compound & case & functional & remark & result \\
\hline
amorphous In-Zn-O with In:Zn = 1:5 & Zn atom (bonded to 4 O; 3.99 Å from the defect) (the lower in coupling of 2 such) at interstitial H (charge -1; as H on metal; nearest metals Zn at 1.6 Å, Zn at 1.7 Å, Zn at 2.7 Å, Zn at 2.7 Å and Zn at 2.8 Å) & HSE06 on r2SCAN geometries & such values missed their lab check; a learned potential made the glass; usually not the lowest form at this charge & quadrupole coupling C_Q of ⁶⁷Zn 20.5 MHz \\
amorphous InGaZnO4 with a low mass density of 5.53 g cm⁻³ & Zn atom (bonded to 4 O at 1.87 to 2.15 Å), pristine, quenched model 7 & LAK on r2SCAN geometries & such values missed their lab check; a learned potential made the glass & quadrupole coupling C_Q of ⁶⁷Zn -31.8 MHz \\
amorphous In-Ga-Zn oxide (In:Ga:Zn = 3:1:2) & Zn atom (bonded to 4 O; 3.25 Å from the defect) at an O vacancy holding one H (charge -1; as H on metal; the missing O was bonded to 2 In, 1 Ga and 1 Zn; nearest metals Ga at 1.9 Å, Zn at 1.9 Å, In at 2.1 Å, In at 2.3 Å and In at 3.7 Å) & LAK on r2SCAN geometries & such values missed their lab check; a learned potential made the glass; metals trap two of the electrons, and in HSE06 such forms are almost never as stable as charge +1 & quadrupole coupling C_Q of ⁶⁷Zn -20.4 MHz \\
amorphous In-Zn-O with In:Zn = 1:3 & Zn atom (bonded to 3 O; to 4 O without the defect; 2.19 Å from the defect) at an O vacancy (charge 0; the missing O was bonded to 4 Zn; nearest metals Zn at 1.5 Å, Zn at 1.9 Å, Zn at 2.2 Å, Zn at 2.3 Å and Zn at 3.3 Å) & HSE06 on r2SCAN geometries & such values missed their lab check; a learned potential made the glass; includes a lasting rearrangement of the glass & quadrupole coupling C_Q of ⁶⁷Zn -15.2 MHz \\
amorphous Ga-Zn oxide (Ga:Zn = 1:1) & Zn atom (bonded to 5 O at 1.94 to 2.39 Å), defect-free, quenched sample 1 & HSE06 on r2SCAN geometries & such values missed their lab check; a learned potential made the glass & quadrupole coupling C_Q of ⁶⁷Zn -10.2 MHz \\
amorphous Ga-Zn oxide (Ga:Zn = 2:1) & Zn atom (bonded to 4 O; 3.95 Å from the defect) at an O vacancy holding one H (charge +1; as H on metal; the missing O was bonded to 3 Ga; nearest metals Ga at 1.8 Å, Ga at 2.0 Å, Ga at 2.3 Å, Ga at 3.3 Å and Zn at 3.4 Å) & LAK on r2SCAN geometries & such values missed their lab check; a learned potential made the glass & quadrupole coupling C_Q of ⁶⁷Zn -27.8 MHz \\
non-crystalline In–Ga–Zn oxide with [In]:[Ga]:[Zn] = 2:3:1 & Zn atom (bonded to 4 O; to 5 O without the defect; 2.63 Å from the defect) at an O vacancy holding one H (charge -1; as H on metal; the missing O was bonded to 1 In, 2 Ga and 1 Zn; nearest metals Zn at 1.5 Å, Ga at 1.8 Å, Ga at 2.1 Å, Zn at 2.6 Å and In at 3.6 Å) & LAK on r2SCAN geometries & such values missed their lab check; a learned potential made the glass; metals trap two of the electrons, and in HSE06 such forms are almost never as stable as charge +1 & quadrupole coupling C_Q of ⁶⁷Zn 35.5 MHz \\
non-crystalline In–Ga–Zn oxide with [In]:[Ga]:[Zn] = 2:1:1 & Zn atom (bonded to 4 O; 2.56 Å from the defect) at interstitial H (charge -1; as a hydroxyl; nearest metals Ga at 2.3 Å, Ga at 2.4 Å, Zn at 2.6 Å, Zn at 2.6 Å and Zn at 2.6 Å) & LAK on r2SCAN geometries & such values missed their lab check; a learned potential made the glass; it may ionize in a larger cell; metals trap two of the electrons, and in HSE06 such forms are almost never as stable as charge +1; the sign means little, as η is near 1 & quadrupole coupling C_Q of ⁶⁷Zn 17.6 MHz \\
amorphous Ga-Zn-O with Ga:Zn = 1:2 & Zn atom (bonded to 4 O at 1.92 to 2.05 Å) (the higher in coupling of 2 such), pristine, quenched model 2 & LAK on r2SCAN geometries & such values missed their lab check; a learned potential made the glass & quadrupole coupling C_Q of ⁶⁷Zn 9.1 MHz \\
amorphous In-Zn oxide (In:Zn = 1:1) & Zn atom (bonded to 4 O at 1.87 to 2.05 Å), defect-free, quenched sample 1 & r2SCAN with semicore states & such values missed their lab check; a learned potential made the glass & quadrupole coupling C_Q of ⁶⁷Zn -21.1 MHz \\
amorphous In-Ga-Zn oxide (In:Ga:Zn = 1:1:4) & Zn atom (bonded to 4 O at 1.92 to 2.01 Å), defect-free, quenched sample 4 & LAK on r2SCAN geometries & such values missed their lab check; a learned potential made the glass & quadrupole coupling C_Q of ⁶⁷Zn 10.8 MHz \\
non-crystalline In–Ga–Zn oxide with [In]:[Ga]:[Zn] = 4:2:3 & Zn atom (bonded to 3 O and 1 H; to 4 O without the defect; 2.04 Å from the defect) at an O vacancy holding one H (charge -1; as H on metal; the missing O was bonded to 1 In, 1 Ga and 2 Zn; nearest metals Ga at 1.7 Å, Zn at 2.1 Å, In at 2.5 Å, Zn at 2.9 Å and Zn at 3.5 Å) & LAK on r2SCAN geometries & such values missed their lab check; a learned potential made the glass; it may ionize in a larger cell; metals trap two of the electrons, and in HSE06 such forms are almost never as stable as charge +1 & quadrupole coupling C_Q of ⁶⁷Zn -40.9 MHz \\
amorphous Ga-Zn oxide (Ga:Zn = 5:1) & Zn atom (bonded to 4 O; to 5 O without the defect; 2.53 Å from the defect) at an O vacancy (charge 0; the missing O was bonded to 2 Ga and 2 Zn; nearest metals Ga at 1.5 Å, Ga at 1.7 Å, Zn at 2.5 Å, Zn at 2.6 Å and Ga at 3.3 Å) & r²SCAN & such values missed their lab check; a learned potential made the glass & quadrupole coupling C_Q of ⁶⁷Zn 35.2 MHz; field-gradient asymmetry η 0.50 \\
non-crystalline In–Ga–Zn oxide with [In]:[Ga]:[Zn] = 1:1:2 & Zn atom (bonded to 4 O at 1.91 to 2.12 Å), pristine, quenched model 3 & HSE06 on r2SCAN geometries & such values missed their lab check; a learned potential made the glass; the sign means little, as η is near 1 & quadrupole coupling C_Q of ⁶⁷Zn -17.6 MHz \\
non-crystalline In–Ga–Zn oxide with [In]:[Ga]:[Zn] = 2:1:2 & Zn atom (bonded to 4 O; 3.57 Å from the defect) at an O vacancy (charge 0; the missing O was bonded to 2 In and 2 Zn; nearest metals Zn at 1.8 Å, In at 1.9 Å, Zn at 2.2 Å, In at 2.5 Å and In at 2.9 Å) & HSE06 on r2SCAN geometries & such values missed their lab check; a learned potential made the glass; it may ionize in a larger cell & quadrupole coupling C_Q of ⁶⁷Zn 26.5 MHz \\
amorphous Ga-Zn-O with Ga:Zn = 1:5 & Zn atom (bonded to 4 O at 1.89 to 2.06 Å), pristine, quenched model 1 & HSE06 on r2SCAN geometries & such values missed their lab check; a learned potential made the glass & quadrupole coupling C_Q of ⁶⁷Zn -28.2 MHz \\
non-crystalline In–Ga–Zn oxide with [In]:[Ga]:[Zn] = 1:3:6 & Zn atom (bonded to 4 O; 2.54 Å from the defect) at interstitial H (charge +1; as a hydroxyl; nearest metals Zn at 2.5 Å, Zn at 2.7 Å, In at 2.7 Å, Zn at 2.7 Å and Ga at 2.8 Å) & HSE06 on r2SCAN geometries & such values missed their lab check; a learned potential made the glass; includes a lasting rearrangement of the glass & quadrupole coupling C_Q of ⁶⁷Zn 24.0 MHz \\
non-crystalline In–Ga–Zn oxide with [In]:[Ga]:[Zn] = 5:1:3 & Zn atom (bonded to 3 O; to 4 O without the defect; 1.81 Å from the defect) at an O vacancy (charge 0; the missing O was bonded to 1 Ga and 2 Zn; nearest metals Ga at 1.6 Å, Zn at 1.7 Å, Zn at 1.8 Å, In at 3.0 Å and Ga at 3.4 Å) & HSE06 on r2SCAN geometries & such values missed their lab check; a learned potential made the glass & quadrupole coupling C_Q of ⁶⁷Zn -24.8 MHz \\
non-crystalline In–Ga–Zn oxide with [In]:[Ga]:[Zn] = 3:1:1 & Zn atom (bonded to 5 O; 2.28 Å from the defect) at interstitial H (charge -1; as a hydroxyl; nearest metals Zn at 2.3 Å, Zn at 2.4 Å, Ga at 2.5 Å, Ga at 2.6 Å and In at 2.6 Å) & HSE06 on r2SCAN geometries & such values missed their lab check; a learned potential made the glass; it may ionize in a larger cell; metals trap two of the electrons, and in HSE06 such forms are almost never as stable as charge +1 & quadrupole coupling C_Q of ⁶⁷Zn -14.1 MHz \\
non-crystalline In–Ga–Zn oxide with [In]:[Ga]:[Zn] = 4:1:1 & Zn atom (bonded to 4 O at 1.95 to 2.03 Å), pristine, quenched model 2 & r2SCAN with semicore states & such values missed their lab check; a learned potential made the glass & quadrupole coupling C_Q of ⁶⁷Zn -16.9 MHz \\
non-crystalline In–Ga–Zn oxide with [In]:[Ga]:[Zn] = 2:1:3 & Zn atom (bonded to 4 O; 3.92 Å from the defect) at an O vacancy holding one H (charge +1; as H on metal; the missing O was bonded to 2 In, 1 Ga and 1 Zn; nearest metals In at 2.1 Å, In at 2.3 Å, Ga at 2.3 Å, Zn at 3.0 Å and Zn at 3.4 Å) & HSE06 on r2SCAN geometries & such values missed their lab check; a learned potential made the glass; the sign means little, as η is near 1 & quadrupole coupling C_Q of ⁶⁷Zn -18.6 MHz \\
non-crystalline In–Ga–Zn oxide with [In]:[Ga]:[Zn] = 10:1:1 & Zn atom (bonded to 4 O; 3.38 Å from the defect) at an O vacancy (charge +2; the missing O was bonded to 3 In; nearest metals In at 2.4 Å, In at 2.6 Å, In at 2.9 Å, In at 2.9 Å and Zn at 3.2 Å) & HSE06 on r2SCAN geometries & such values missed their lab check; a learned potential made the glass & quadrupole coupling C_Q of ⁶⁷Zn 36.3 MHz \\
amorphous In-Ga-Zn oxide (In:Ga:Zn = 5:1:6) & Zn atom (bonded to 5 O at 1.98 to 2.29 Å), defect-free, quenched sample 3 & r²SCAN & such values missed their lab check; a learned potential made the glass & quadrupole coupling C_Q of ⁶⁷Zn 20.4 MHz; field-gradient asymmetry η 0.86 \\
non-crystalline In–Ga–Zn oxide with [In]:[Ga]:[Zn] = 3:2:1 & Zn atom (bonded to 5 O; 3.48 Å from the defect) at an O vacancy (charge 0; the missing O was bonded to 3 In and 1 Ga; nearest metals In at 1.4 Å, Ga at 2.1 Å, In at 2.3 Å, In at 2.6 Å and Zn at 3.3 Å) & LAK on r2SCAN geometries & such values missed their lab check; a learned potential made the glass; it may ionize in a larger cell & quadrupole coupling C_Q of ⁶⁷Zn 18.4 MHz \\
amorphous In-Zn-O with In:Zn = 1:2 & Zn atom (bonded to 4 O; to 5 O without the defect; 2.33 Å from the defect) at interstitial H (charge -1; as H on metal; nearest metals Zn at 1.6 Å, Zn at 1.8 Å, Zn at 2.3 Å, Zn at 3.1 Å and In at 3.3 Å) & r²SCAN & such values missed their lab check; a learned potential made the glass; usually not the lowest form at this charge; includes a lasting rearrangement of the glass & quadrupole coupling C_Q of ⁶⁷Zn 17.7 MHz; field-gradient asymmetry η 0.69 \\